First-principles data

With LDA, we obtain for tetragonal AlAg (P4/mmm) ((1+1) SL) a DOS within ~0.4 eV of EF of 0.373 states/eV per atom, a free-carrier plasma energy averaged over all directions of 8.557 eV, an in-plane Drude plasma frequency of 8.584 eV, a c-axis Drude plasma frequency of 8.505 eV, a ρ × λ (directional average) of 8.114 10⁻¹⁶ Ω m² and a ρλ figure of merit for basal-plane transport of 7.893 10⁻¹⁶ Ω m².
Calculations on monoclinic PtPdTe4 (P2/m) with PBEsol yield a DOS within ~0.4 eV of EF of 0.430 states/eV per atom.
With PBE, we obtain for trigonal VMoSSeTe2 (P3m1) ((2+2) SL) a DOS within ~0.4 eV of EF of 0.316 states/eV per atom, a DOS spin polarization near EF of -26.50 % and a largest atomic spin magnetic moment of 1.038 Bohr magnetons.
With PBE, we obtain for orthorhombic Sb3AlP4 (Pmm2) a DOS within ~0.4 eV of EF of 0.214 states/eV per atom.
Calculations on HfZrCoP (Pm) (1 + 1 superlattice) with PBE yield a DOS within ~0.4 eV of EF of 0.795 states/eV per atom.
With vdW-DF-cx, we obtain for hexagonal TaCuS2 (P63mc) a DOS within ~0.4 eV of EF of 0.052 states/eV per atom.
With PBE, we obtain for tetragonal Ba2TaSnO6 (P4/mmm) ((2+2) SL) a DOS within ~0.4 eV of EF of 0.155 states/eV per atom.
With RPBE, we obtain for FePt2Ni (P4/mmm) a DOS within ~0.4 eV of EF of 0.872 states/eV per atom, a DOS spin polarization near EF of -48.58 % and a largest atomic spin magnetic moment of 3.165 Bohr magnetons.
Calculations on tetragonal ZrNbCN (P4/mmm) ((1+1) SL) with WC yield a DOS within ~0.4 eV of EF of 0.374 states/eV per atom.
Calculations on NbWS2Se2 (Pm) (1 + 1 superlattice) with LDA yield a DOS within ~0.4 eV of EF of 0.369 states/eV per atom.
With PBEsol, we obtain for tetragonal Al6SnAu (P4/mmm) ((1+1) SL) (remark: doubtful: the k-mesh, or the interpolation on it, may be too coarse) a DOS within ~0.4 eV of EF of 0.435 states/eV per atom.
With r2SCAN+SOC, we obtain for cubic SrNaHg2 (Fm-3m) a DOS within ~0.4 eV of EF of 0.544 states/eV per atom.